Simulation summary

CF₃CH=CF₂(g) dissociating to CF₃CHCF(g) and F(g), parent molecule: 1,1,3,3,3-pentafluoropropene; PBE0-D3(BJ)//ωB97X-D3(BJ) (remark: not checked against measurements); bond dissociation energy at 0 K: 5.40 eV
unimolecular decomposition of NiOCl(g) to NiO(g) and Cl(g); ωB97M-V//ωB97X-D3(BJ) (remark: not checked against measurements); bond dissociation energy at 0 K: 3.59 eV
dissociation of gaseous HOCO into CO and OH, parent molecule: hydroxyformyl radical; ωB97M-V//ωB97X-D3(BJ) (remark: not checked against measurements); bond dissociation energy at 0 K: 1.01 eV
gas-phase dissociation HtBu-amd → tBu-amd + H, parent molecule: N,N'-di-tert-butylacetamidine; ωB97M-V//ωB97X-D3(BJ) (remark: not checked against measurements); bond dissociation energy at 0 K: 4.18 eV
dissociation of gaseous AsCl₂(SH) into AsCl₂ and SH; CCSD(T)//ωB97X-D3(BJ) (remark: not checked against measurements); bond dissociation energy at 0 K: 2.47 eV
unimolecular decomposition of SiH₂ClBr(g) to SiH₂Cl(g) and Br(g); ωB97M-V//ωB97X-D3(BJ) (remark: not checked against measurements); bond dissociation energy at 0 K: 3.96 eV
gas-phase dissociation AlMeEt → AlMe + C2H5; ωB97M-V//ωB97X-D3(BJ) (remark: not checked against measurements); bond dissociation energy at 0 K: 1.52 eV
the gas-phase dissociation Ca(allyl) → Ca + allyl; r²SCAN-D4//ωB97X-D3(BJ) (remark: not checked against measurements); bond dissociation energy at 0 K: 1.82 eV